DFT results

Calculations on the Na + Rb system (two neutral atoms in free space) (lowest electronic state found, relative to the separate atoms) with scalar-relativistic Hartree-Fock (remark: not checked against measurements) yield an interatomic potential at 1.8 Å of 6.202 eV, an interatomic potential at 2 Å of 3.607 eV, an interatomic potential at 2.2 Å of 2.260 eV, an interatomic potential at 2.4 Å of 1.493 eV, an interatomic potential at 2.6 Å of 1.004 eV and an interatomic potential at 2.8 Å of 0.663 eV.
With scalar-relativistic LDA, we obtain for the Re + Bi system (two neutral atoms in free space) (lowest electronic state found, relative to the separate atoms) (remark: not checked against measurements; lacks spin-orbit coupling, which matters here) an interatomic potential at 1.2 Å of 150.1 eV, an interatomic potential at 1.3 Å of 97.87 eV, an interatomic potential at 1.4 Å of 64.02 eV, an interatomic potential at 1.5 Å of 42.03 eV, an interatomic potential at 1.6 Å of 26.67 eV and an interatomic potential at 1.8 Å of 8.569 eV.
With scalar-relativistic MP2, we obtain for an isolated pair of neutral Be and B atoms (lowest electronic state found, relative to the separate atoms) (remark: not checked against measurements) an interatomic potential at 0.6 Å of 47.36 eV, an interatomic potential at 0.7 Å of 32.20 eV, an interatomic potential at 0.8 Å of 22.65 eV, an interatomic potential at 0.9 Å of 15.81 eV, an interatomic potential at 1 Å of 10.71 eV and an interatomic potential at 1.1 Å of 6.940 eV.
With scalar-relativistic Hartree-Fock, we obtain for the B + Sb system (two neutral atoms in free space) (lowest electronic state found, relative to the separate atoms) (remark: not checked against measurements) an interatomic potential at 0.4 Å of 1020.9 eV, an interatomic potential at 0.45 Å of 758.6 eV, an interatomic potential at 0.5 Å of 572.3 eV, an interatomic potential at 0.6 Å of 330.2 eV, an interatomic potential at 0.7 Å of 195.5 eV and an interatomic potential at 0.8 Å of 120.5 eV.
Calculations on an isolated pair of neutral O and Ga atoms (lowest electronic state found, relative to the separate atoms) with scalar-relativistic MP2 (remark: not checked against measurements; less sure, as one determinant describes the pair poorly) yield an interatomic potential at 0.3 Å of 2041.7 eV.
Calculations on the Si + Mn system (two neutral atoms in free space) (lowest electronic state found, relative to the separate atoms) with scalar-relativistic r²SCAN (remark: not checked against measurements) yield an interatomic potential at 0.15 Å of 11838.7 eV, an interatomic potential at 0.2 Å of 6775.5 eV, an interatomic potential at 0.25 Å of 4328.0 eV, an interatomic potential at 0.3 Å of 2870.5 eV, an interatomic potential at 0.35 Å of 1939.0 eV and an interatomic potential at 0.4 Å of 1354.2 eV.
With scalar-relativistic r²SCAN, we obtain for the S + Pd system (two neutral atoms in free space) (lowest electronic state found, relative to the separate atoms) (remark: not checked against measurements) an interatomic potential at 1.2 Å of 36.80 eV, an interatomic potential at 1.3 Å of 21.68 eV, an interatomic potential at 1.4 Å of 12.06 eV, an interatomic potential at 1.5 Å of 5.854 eV, an interatomic potential at 1.6 Å of 1.882 eV and an interatomic potential at 1.8 Å of -2.076 eV.
With scalar-relativistic ωB97M-V, we obtain for the He + Li system (two neutral atoms in free space) (lowest electronic state found, relative to the separate atoms) (remark: not checked against measurements) an interatomic potential at 1.2 Å of 1.479 eV, an interatomic potential at 1.3 Å of 1.030 eV, an interatomic potential at 1.4 Å of 0.756 eV, an interatomic potential at 1.5 Å of 0.587 eV, an interatomic potential at 1.6 Å of 0.479 eV and an interatomic potential at 1.8 Å of 0.357 eV.